First-principles data

* ZnSiN2(11-20) slab [R3m], t_film = 7.6 Å: optB88-vdW (remark: doubtful: it includes the strain energy of another functional's geometry) surface energy γ 1.49 J m⁻²
* Rb4IrAuC4(11-20) slab [P-3m1], t_film = 5.5 Å: PBE surface energy γ 0.17 J m⁻²
* MnP-type MoAs(0 0 1) slab [Pnma], t_film = 6.4 Å: PBE (remark: doubtful: it includes the strain energy of another functional's geometry) surface energy γ 1.77 J m⁻²
* ordered Sn0.5Ge0.5O2(0 1 0) slab [Cmmm], t_film = 9.8 Å: LDA (remark: doubtful: it includes the strain energy of another functional's geometry) surface energy γ 1.42 J m⁻²
* In4AlN2Sb3(11-20) slab [R3m], t_film = 4.1 Å: PET-MAD-S 1.6 (machine-learned potential) surface energy γ 0.19 J m⁻²
* SiO2 [I-4], (110) surface, 18.8 Å film: PBE surface energy γ 1.58 J m⁻² [measured: SiO2 (phase not stated): mean surface energy = 0.2577 J/m² (powder, filler surface in air, sum of dispersion and polar components, gravimetric wetting measurement)]
* Sr2CuO3(0 0 1) slab [Immm], t_film = 19.1 Å: MACE-MPA-0 (machine-learned potential) surface energy γ 0.51 J m⁻²
* Ga3P2As [P3m1], (11-20) surface, 7.8 Å film: PBEsol surface energy γ 0.78 J m⁻²
* Ni3In2Bi2 [C2/m], (001) surface, 5.1 Å film: r2SCAN surface energy γ 0.71 J m⁻²
* wurtzite GaAs(10-10) slab [P63mc], t_film = 13.7 Å: bond-order (force field) surface energy γ 0.94 J m⁻² [measured: GaAs (F-43m): surface energy = 0.76 J/m² ((110) face, fracture surface energy)]
* alpha-CdP2(0 1 0) slab, t_film = 8.2 Å: PET-MAD-S 1.6 (machine-learned potential) surface energy γ 0.80 J m⁻²
* Heusler TiFe2Sn [Fm-3m], (110) surface, 4.2 Å film: PBEsol (remark: doubtful) surface energy γ 2.12 J m⁻²
* SiC(1 0 0) slab [Pmma], t_film = 4.5 Å: MACE-MPA-0 (machine-learned potential) surface energy γ 1.64 J m⁻² [measured: SiC (phase not stated): mean surface energy = 2.8 J/m² (ceramic)]
* CuInSSe(0 1 0) slab [Cc], t_film = 8.1 Å: PBE surface energy γ 0.34 J m⁻²
* Sr2N(11-20) slab [R-3m], t_film = 3.8 Å: PET-MAD-S 1.6 (machine-learned potential) surface energy γ 0.45 J m⁻²
* Cs2TeCl6(1 1 1) slab [Fm-3m], t_film = 11.6 Å: LDA surface energy γ 0.12 J m⁻²
* ordered Mg0.5Zn0.5O(0 1 0) slab [Pmc21], t_film = 11.2 Å: CHGNet 0.3.0 (machine-learned potential) surface energy γ 1.13 J m⁻²
* NiAs-type CrTe(10-10) slab, t_film = 7.0 Å: LDA (remark: doubtful: it includes the strain energy of another functional's geometry) surface energy γ 0.68 J m⁻²
* TiGeSi(0 0 1) slab [C2/c], t_film = 4.4 Å: PET-OMat-S (machine-learned potential) surface energy γ 1.39 J m⁻²
* GaBP2(11-20) slab [P3m1], t_film = 7.0 Å: PBEsol surface energy γ 0.62 J m⁻²
* WMo2(1 1 0) slab [I4/mmm], t_film = 6.6 Å: PBEsol surface energy γ 3.37 J m⁻²
* SrBiO2I [Cmcm], (100) surface, 5.9 Å film: PBE (remark: doubtful: it includes the strain energy of another functional's geometry) surface energy γ 0.76 J m⁻²
* Ti2CSi [Pmc21], (010) surface, 4.7 Å film: PET-OMat-S (machine-learned potential) surface energy γ 1.92 J m⁻²
* theta-Al2O3(0 0 1) slab, t_film = 16.5 Å: PET-OMAD-S (machine-learned potential) surface energy γ 1.67 J m⁻² [measured: Al2O3 (phase not stated): mean surface energy = 0.905 J/m² (polycrystal)]
* Au [Fm-3m], (111) surface, 7.1 Å film: revPBE+D3(BJ) (remark: doubtful: it includes the strain energy of another functional's geometry) surface energy γ 1.80 J m⁻² [measured: Au (Fm-3m): mean surface energy = 1.4 J/m² (solid-vapor)]
* Ta2NbSi6 [C222], (001) surface, 19.7 Å film: PBEsol surface energy γ 2.65 J m⁻²
* TaCu(10-10) slab [R-3m], t_film = 6.4 Å: EAM (force field) surface energy γ 1.74 J m⁻²
* rutile SnO2(0 0 1) slab, t_film = 4.8 Å: revTPSS (remark: doubtful: it includes the strain energy of another functional's geometry) surface energy γ 2.18 J m⁻²
* Sc2AlN3(0 0 1) slab [Immm], t_film = 4.6 Å: PET-OMat-S (machine-learned potential) surface energy γ 2.80 J m⁻²
* Si2CN4(1 0 0) slab [Aea2], t_film = 13.8 Å: PBE surface energy γ 1.21 J m⁻²
* orthorhombic CuS(0 0 1) slab, t_film = 5.5 Å: PBEsol (remark: doubtful: it includes the strain energy of another functional's geometry) surface energy γ 0.95 J m⁻²
* SnHfO4(1 1 0) slab [I41md], t_film = 7.3 Å: r2SCAN surface energy γ 1.53 J m⁻²